Simulation summary

Co2NiSc6 (Immm)
functional: r²SCAN
mean Bader charge on scandium atoms: 1.13 e
mean Bader charge on cobalt atoms: -2.10 e
mean Bader charge on nickel atoms: -2.56 e

Ba2ScMoO6 (I4/mmm)
functional: r2SCAN+U shifted to the HSE06 gap
n(E ⊥ c) at 589 nm: 2.37
refractive index at 589 nm for light polarized along c: 2.40

thorium dodecaboride (Fm-3m)
functional: r²SCAN
mean Bader charge on thorium atoms: 2.06 e
mean Bader charge on boron atoms: -0.17 e

ordered In0.5Ga0.5Cl2 (Pnma)
functional: HSE
theoretical electronic band gap: 4.47 eV

TiFe4Pd (F-43m)
functional: r²SCAN
ΔEf: -0.13 eV/atom

CaLaMg17 (R3m)
functional: r²SCAN
main component Vzz of the EFG tensor at Ca: 0.16 ×10²¹ V/m²
EFG asymmetry parameter η at the Ca site: 0.00
Ca quadrupolar coupling constant CQ (absolute value): 0.162 MHz
highest Ca NQR frequency: 0.035 MHz
main component Vzz of the EFG tensor at La: 0.58 ×10²¹ V/m²
EFG asymmetry parameter η at the La site: 0.00

AlNiSi (Pnma)
functional: r²SCAN
shear modulus G: 66.5 GPa
modulus of elasticity: 174 GPa
lateral contraction ratio ν: 0.31
density: 4.58 g/cm^3
bulk modulus: 150 GPa
universal anisotropy: 0.16

Li2SmSbSe4 (P2/m)
functional: r²SCAN
splitting of the top two valence bands: 1.19 eV